We ran GGA-PBEsol on LiAlS2 in P3m1 (+3% biaxial strain in the (0001) plane, other dimensions held) (remark: without LO-TO splitting) and found that its highest Γ-point phonon frequency is 544 cm⁻¹.